First-principles data

H-terminated Si(001)-(2×1), reaction H* + H* → H2(g) (recombinative desorption) with one atom from each of two neighbouring top atoms that aren't dimerised (GeH-H and GeH-H), in-plane supercell area 2.36 nm² by transition-state theory on rev-vdW-DF2//r2SCAN+rVV10 (remark: r2SCAN+rVV10 missed its lab check on barriers; a lower path may exist) -> log10 of the rate constant of crossing the barrier in s⁻¹ (400 °C) 0.8, log10 of the rate constant of crossing the barrier in s⁻¹ (600 °C) 4.2, log10 of the rate constant of crossing the barrier in s⁻¹ (800 °C) 6.4, log10 of the rate constant of crossing the barrier in s⁻¹ (1000 °C) 7.9
α-cristobalite SiO2(101) with 4.9 Si-H per nm², etch step (*O)3SiH + HF(g) + HF(g) → (*O)3SiF + HF(g) + H2(g) (HF replacing H, with a second HF as the proton's relay), A<sub>cell</sub> = 1.63 nm² by transition-state theory on HSE06-D3(BJ)//r2SCAN+rVV10 with a ωB97M-V cluster correction (remark: r2SCAN+rVV10 missed its lab check on barriers) -> log10 of the rate constant of crossing the barrier in s⁻¹ (from the adsorbed state, 25 °C) -13.8, log10 of the rate constant of crossing the barrier in s⁻¹ (from the adsorbed state, 250 °C) -3.0, log10 of the rate constant of crossing the barrier in s⁻¹ (from the adsorbed state, 600 °C) 2.7
AlN(10-10) with every surface Al capped by one NH<sub>2</sub> and every surface N by one H, reaction N-AlMeCl* + NH2 → N-AlCl(CH2)* + NH3 (hydrogen abstraction by a radical; following N-H* + AlMe2Cl → N-AlMeCl* + CH4; the grafted Al is bonded to one N and one NH2 of the surface), A<sub>cell</sub> = 0.93 nm² by transition-state theory on HSE06-D3(BJ)//r2SCAN+rVV10 (remark: not checked against measurements) -> log10 of the rate constant of crossing the barrier in s⁻¹ (from the adsorbed state, 300 °C) 9.9
clean β-Ga<sub>2</sub>O<sub>3</sub>(010), ligand transfer O* + COCl2 → O-COCl* + Cl*, which hands Cl to a top Ga atom (originally bonded to 3 O), 1.37 nm² slab cell by transition-state theory on r2SCAN+rVV10 (remark: not checked against measurements; the surface is metastable, as it has a lower form) -> log10 of the rate constant of crossing the barrier in s⁻¹ (from the adsorbed state, 150 °C) 9.2, log10 of the rate constant of crossing the barrier in s⁻¹ (from the adsorbed state, 250 °C) 9.7, log10 of the rate constant of crossing the barrier in s⁻¹ (from the adsorbed state, 350 °C) 10.1
otherwise clean Si(001)-2×1, reaction H* + H* → H2(g) (recombinative desorption) at neighbouring atoms of two dimers in one row (Si-H and Sn-H), 2.36 nm² cell by transition-state theory on rev-vdW-DF2//r2SCAN+rVV10 (remark: r2SCAN+rVV10 missed its lab check on barriers; a state with two lone dangling bonds may have a lower, spin-polarized form) -> log10 of the rate constant of crossing the barrier in s⁻¹ (400 °C) 5.1, log10 of the rate constant of crossing the barrier in s⁻¹ (600 °C) 7.0, log10 of the rate constant of crossing the barrier in s⁻¹ (800 °C) 8.2, log10 of the rate constant of crossing the barrier in s⁻¹ (1000 °C) 9.0
NH<sub>2</sub>/NH-terminated β-Si<sub>3</sub>N<sub>4</sub>(0001) (6.0 NH<sub>2</sub> nm⁻², 6.0 NH nm⁻²), reaction N-InMe2* + NH3 → N-InMe(NH2)* + CH4 (co-reactant's ligand exchange; following N-H* + InMe3 → N-InMe2* + CH4; the grafted In is bonded to one N and two NH2 of the surface), in-plane supercell area 1.50 nm² by transition-state theory on rev-vdW-DF2//r2SCAN+rVV10 (remark: r2SCAN+rVV10 missed its lab check on barriers) -> log10 of the rate constant of crossing the barrier in s⁻¹ (from the adsorbed state, 300 °C) 2.0, log10 of the rate constant of crossing the barrier in s⁻¹ (from the adsorbed state, 400 °C) 3.6
W(110) with a terrace F coverage of 0.9 nm⁻², etch step *WF4 + *F → WF5(g) (the W is an adatom, and takes F from the terrace), 1.13 nm² slab cell by transition-state theory on rev-vdW-DF2//r2SCAN+rVV10 (remark: not checked against measurements; a higher saddle may lie on the way; the products lie above the transition state) -> log10 of the rate constant of crossing the barrier in s⁻¹ (25 °C) -1.4, log10 of the rate constant of crossing the barrier in s⁻¹ (250 °C) 4.3, log10 of the rate constant of crossing the barrier in s⁻¹ (600 °C) 7.3
4H-SiC(0001), with one OH on each top Si atom, reaction O-H* + MoO2Cl2 → O-MoO2Cl* + HCl (first ligand exchange), in-plane supercell area 0.98 nm² by transition-state theory on HSE06-D3(BJ)//r2SCAN+rVV10 (remark: r2SCAN+rVV10 missed its lab check on barriers; a higher saddle may lie on the way; on the hexagonally stacked one of this polytype's two terraces) -> log10 of the rate constant of crossing the barrier in s⁻¹ (from the adsorbed state, 300 °C) 5.5, log10 of the rate constant of crossing the barrier in s⁻¹ (from the adsorbed state, 400 °C) 6.3
clean Si(001)-2×1, reaction SiHCl3(g) → SiCl3* + H* (dissociative adsorption; SiCl3 goes to the Ge atom and H to the Si atom) at neighbouring atoms of two dimers in one row (bare Si and bare Ge), 2.36 nm² cell by transition-state theory on HSE06-D3(BJ)//r2SCAN+rVV10 (remark: r2SCAN+rVV10 missed its lab check on barriers; the path was followed in a higher electronic state) -> log10 of the rate constant of crossing the barrier in s⁻¹ (from the adsorbed state, 800 °C) 9.9, log10 of the rate constant of crossing the barrier in s⁻¹ (from the adsorbed state, 1000 °C) 10.2
amorphous InGaZnO<sub>4</sub> with 6.9 OH/nm², reaction O-Ga(NMe2)2* + H2O → O-Ga(NMe2)(OH)* + HNMe2 (co-reactant's ligand exchange; following O-H* + Ga(NMe2)3 → O-Ga(NMe2)2* + HNMe2; the grafted Ga is bonded to one O and one OH of the surface), in-plane supercell area 1.16 nm² by transition-state theory on rev-vdW-DF2//r2SCAN+rVV10 (remark: r2SCAN+rVV10 missed its lab check on barriers; a higher saddle may lie on the way; a lower path may exist; one patch of a glass that a learned potential made) -> log10 of the rate constant of crossing the barrier in s⁻¹ (from the adsorbed state, 300 °C) 7.7, log10 of the rate constant of crossing the barrier in s⁻¹ (from the adsorbed state, 400 °C) 8.4
hydroxylated (0001) surface of α-Al<sub>2</sub>O<sub>3</sub> with a bridging OH density of 15.3 nm⁻², reaction O-H* + O-Mg(C5H5)* → (O)2Mg* + CpH (later ligand exchange; following O-H* + MgCp2 → O-Mg(C5H5)* + CpH; the grafted Mg is bonded to one O and two OH of the surface), in-plane supercell area 1.37 nm² by transition-state theory on ωB97M-V//r2SCAN+rVV10 (remark: r2SCAN+rVV10 missed its lab check on barriers; the products lie above the transition state) -> log10 of the rate constant of crossing the barrier in s⁻¹ (100 °C) 0.1, log10 of the rate constant of crossing the barrier in s⁻¹ (200 °C) 2.7, log10 of the rate constant of crossing the barrier in s⁻¹ (300 °C) 4.4, log10 of the rate constant of crossing the barrier in s⁻¹ (400 °C) 5.6
otherwise clean (001) surface of GaAs in the β2(2×4) structure, reaction H* + H* → H2(g) (recombinative desorption) at a threefold atom at the trench's edge and the dimer atom that it bears (Ga-H and As-H), in-plane supercell area 2.55 nm² by transition-state theory on rev-vdW-DF2//r2SCAN+rVV10 (remark: r2SCAN+rVV10 missed its lab check on barriers; a higher saddle may lie on the way) -> log10 of the rate constant of crossing the barrier in s⁻¹ (400 °C) 3.0, log10 of the rate constant of crossing the barrier in s⁻¹ (550 °C) 4.9, log10 of the rate constant of crossing the barrier in s⁻¹ (700 °C) 6.2